{"formula": "amorphous InGaZnO4", "case": "Ga atom (bonded to 5 O; 3.96 Å from the defect) at an O vacancy (charge 0; the missing O was bonded to 1 In and 3 Zn; nearest metals Zn at 1.6 Å, In at 1.7 Å, Zn at 1.8 Å, Zn at 2.8 Å and Zn at 3.3 Å)", "xc": "HSE06 on r2SCAN geometries", "remark": "such values missed their lab check; a learned potential made the glass; includes a lasting rearrangement of the glass", "C_Q (e²qQ/h) of ⁷¹Ga [MHz]": 3.9}